DFT results

MoSe2(0001) deposited on MgB9N(0001) by r2SCAN+rVV10 with HSE06 band edges → valence offset (film less substrate) 0.36 eV, conduction offset (film less substrate) -0.59 eV
F-43m HfPdSn(110) on P-4m2 CdZnTe2(100) [zincblende (110)] by r2SCAN+rVV10 with HSE06 band edges → valence offset (film less substrate) 1.03 eV, conduction offset (film less substrate) 0.08 eV
Si(001) with a LaSi overlayer, with In segregation by r2SCAN → interface energy 0.51 J/m²
6H-SiC(0001) with an In overlayer by r2SCAN with HSE06 band edges (remark: this method failed its lab check) → electron barrier 0.91 eV, hole barrier 2.00 eV; vs measured: In on SiC (6H): Schottky barrier for electrons 0.84 eV (300 K, n-type, I-V)
In0.5625Al0.4375As0.1875P0.8125/InxGa1−xAs (x = 0.5) heterojunction (substrate: InP(001)) by HSE06+SOC → electron barrier from the first layer into the second -0.761 eV, hole barrier from the first layer into the second -0.455 eV, calculated first layer's gap 1.868 eV, calculated second layer's gap 0.652 eV
P-4m2 InGaP2(100) [zincblende (110)] on F-43m BN(110) by r2SCAN+rVV10 → work of separation 0.46 J/m², shortest distance across 1.87 Å, interface dipole -0.23 eV
Tb(10-11)/Ca2PI(0001) interface by r2SCAN+rVV10 with HSE06 band edges (remark: this method failed a lab check: a barrier's change between two metals on one substrate; 4f levels left out) → electron barrier 0.74 eV, hole barrier 1.58 eV
amorphous La0.5Ta0.5O1.22N0.52/GaN heterojunction by dielectric-dependent PBE0 (remark: a learned potential made the glass) → calculated insulator gap 4.249 eV
TaC(100)/GaSb(100) by r2SCAN+rVV10 (remark: this method failed a lab check: work of separation) → work of separation 1.23 J/m²
S substituting for Ge at the Al(001)/Ge(001) interface, 1.55·10¹⁴ at./cm² by HSE06 (remark: another sort of site lies lower; an idealized interface; the same calculation in r2SCAN failed its lab check) → energy relative to the main interface site (in place of Ge, in the interior of Ge) 1.74 eV, energy relative to the main interface site (in place of Ge, in the third atomic layer of Ge) 0.95 eV, energy relative to the main interface site (in place of Ge, in the second atomic layer of Ge) 0.00 eV, energy relative to the main interface site (in place of Ge, in the first atomic layer of Ge) 0.02 eV, energy relative to the main interface site (in place of Al, in the first atomic layer of Al) -0.49 eV
amorphous ZrO2 on InP by r2SCAN (remark: a learned potential made the glass; this method failed its lab check) → insulator density 5.262 g/cm³, insulator's optical permittivity 4.525
Os(0001)/rutile-type SnO2(100) by r2SCAN+rVV10 with HSE06 band edges (remark: the interface didn't stay intact) → electron barrier 0.12 eV
ZnO(0001) with a PdZn overlayer by r2SCAN with HSE06 band edges (remark: this method failed its lab check) → electron barrier 0.50 eV, hole barrier 2.00 eV
Si(110) deposited on AlGaAs2(112) [zincblende (110)], coincidence cell 3 by r2SCAN+rVV10 with HSE06 band edges (remark: not checked against measurements) → valence offset (film less substrate) 0.01 eV, conduction offset (film less substrate) -0.63 eV
P-421c Pd4Se(001) on Fm-3m BaSe(100) by r2SCAN+rVV10 (remark: this method failed a lab check: work of separation) → work of separation 1.42 J/m²
diamond(111) with a Pd2Ge overlayer by r2SCAN → interface energy 4.01 J/m²